Simulation summary

Task: estimate the harmonic transition-state theory on rev-vdW-DF2 result for decomposition of adsorbed HCOOH to adsorbed HCO and adsorbed OH on the Ru(0001) surface (remark: this method missed its lab check on barriers).
Answer: base-10 logarithm of the forward reaction rate constant in s⁻¹ at 200 °C 9.7, base-10 logarithm of the forward reaction rate constant in s⁻¹ at 300 °C 10.1, base-10 logarithm of the forward reaction rate constant in s⁻¹ at 400 °C 10.4, common logarithm of the rate constant of the back reaction in s⁻¹ per site, at 300 °C and unit coverages 5.6 and log10 of the probability of reaction per surface impingement from the gas at 300 °C -0.1

Q: What does harmonic transition-state theory on r2SCAN+rVV10//rev-vdW-DF2 give for the reaction Ir(acac)3* → Ir(acac)2* + acac* on Ir(211) (acac: acetylacetonate) (remark: the same calculation in rev-vdW-DF2 missed its lab check on barriers; DFT didn't follow the whole path)?
A: The base-10 logarithm of the forward reaction rate constant in s⁻¹ at 200 °C is 1.1, the base-10 logarithm of the forward reaction rate constant in s⁻¹ at 300 °C is 3.3, the base-10 logarithm of the forward reaction rate constant in s⁻¹ at 400 °C is 4.9, the common logarithm of the rate constant of the back reaction in s⁻¹ per site, at 300 °C and unit coverages is -30.6 and the log10 of the probability of reaction per surface impingement from the gas at 300 °C is 0.0.

Task: estimate the harmonic transition-state theory on RPBE//rev-vdW-DF2 result for the reaction MoF2* + H* → MoF* + HF* on Mo(110) (remark: a lower path, on which other bonds change too, may exist).
Answer: log10 of the site-normalized forward rate constant in s⁻¹ at unit coverages, 200 °C -7.2, log10 of the site-normalized forward rate constant in s⁻¹ at unit coverages, 300 °C -3.4, log10 of the site-normalized forward rate constant in s⁻¹ at unit coverages, 400 °C -0.8 and common logarithm of the rate constant of the back reaction in s⁻¹ per site, at 300 °C and unit coverages 8.6

Task: estimate the harmonic transition-state theory on RPBE//rev-vdW-DF2 result for the CH3CH2C(a) → CH3CHC(a) + H(a) step on the C49-TiSi2(021) slab terminated by Si (bulk cell with a < c < b).
Answer: base-10 logarithm of the forward reaction rate constant in s⁻¹ at 200 °C 0.6, base-10 logarithm of the forward reaction rate constant in s⁻¹ at 300 °C 2.7, base-10 logarithm of the forward reaction rate constant in s⁻¹ at 400 °C 4.1 and common logarithm of the rate constant of the back reaction in s⁻¹ per site, at 300 °C and unit coverages 5.6

Q: What does harmonic transition-state theory on RPBE//rev-vdW-DF2 give for the Rh(111) surface reaction step Zn(C2H5)(s) + RhF6(s) → Zn(C2H5)F(s) + RhF5(s), with (s) denoting an adsorbed surface species (remark: the saddle is only one stage's, and another may be higher; DFT didn't follow the whole path)?
A: The log10 of the site-normalized forward rate constant in s⁻¹ at unit coverages, 200 °C is 9.8, the log10 of the site-normalized forward rate constant in s⁻¹ at unit coverages, 300 °C is 10.1 and the log10 of the site-normalized forward rate constant in s⁻¹ at unit coverages, 400 °C is 10.3.

Q: What does harmonic transition-state theory on optB88-vdW//rev-vdW-DF2 give for the surface reaction MoO(OH)Br2* + H* → MoOBr2* + H2O* on the Si-terminated Mo3Si(110) surface (remark: the same calculation in rev-vdW-DF2 missed its lab check on barriers)?
A: The log10 of the site-normalized forward rate constant in s⁻¹ at unit coverages, 200 °C is -2.1, the log10 of the site-normalized forward rate constant in s⁻¹ at unit coverages, 300 °C is 0.7, the log10 of the site-normalized forward rate constant in s⁻¹ at unit coverages, 400 °C is 2.7 and the common logarithm of the rate constant of the back reaction in s⁻¹ per site, at 300 °C and unit coverages is 2.3.

Q: What does harmonic transition-state theory on RPBE//rev-vdW-DF2 give for the reaction AlH2(Cp)* → AlH2* + (Cp)* on Al/Co-terminated CoAl(110) (remark: the program warned about an electronic state)?
A: The base-10 logarithm of the forward reaction rate constant in s⁻¹ at 200 °C is 8.4, the base-10 logarithm of the forward reaction rate constant in s⁻¹ at 300 °C is 9.3, the base-10 logarithm of the forward reaction rate constant in s⁻¹ at 400 °C is 9.9, the common logarithm of the rate constant of the back reaction in s⁻¹ per site, at 300 °C and unit coverages is 9.9 and the log10 of the probability of reaction per surface impingement from the gas at 300 °C is 0.0.